DFT results

PBEsol gives rutile TiO2 with 1 Al for Ti and 1 P for Ti in 16 formula units (lowest arrangement found, stress-free, space group P1, the ideal rutile cell's axes a ≤ b, single domain at 0 K and fixed strain) (remark: the same calculation in r2SCAN+rVV10 missed its lab check; the rutile cell can't hold a distortion that may lower it; the cell is polar, so this may be a frozen ferroelectric's response; undoped rutile TiO2 comes out much too soft) an εr along c between E = −1 and +1 MV/cm of 163, an induced dipole moment per unit volume at 1 MV/cm along +c or −c, whichever is dielectrically stiffer of 11.26 μC/cm², an energy storage density at 1 MV/cm in the stiffer direction along the c axis of 4.94 J/cm³, a dielectric polarization induced by a c-axis bias of 1 MV/cm of the softer polarity of 17.49 μC/cm² and a stored energy density at 1 MV/cm along c (softer field polarity) of 5.89 J/cm³.
PBEsol predicts that anatase-structured TiO2 (film with +1% equibiaxial strain in the (001) plane, I41/amd symmetry, ideal anatase axes ordered a ≤ b, monodomain, cell fully clamped, 0 K) (remark: the same calculation in r2SCAN+rVV10 missed its lab check) has an out-of-plane dielectric constant between fields of ±1 MV/cm of 29.0, an out-of-plane polarization change ΔP⊥ under an applied field of 1 MV/cm of 2.48 μC/cm² and a capacitive energy density at 1 MV/cm (E ⊥ film plane) of 1.24 J/cm³.